When molybdenum sulfide selenide in C2/m is calculated with r²SCAN+rVV10, the hole mass (harmonic mean over directions) is 0.829 m_e.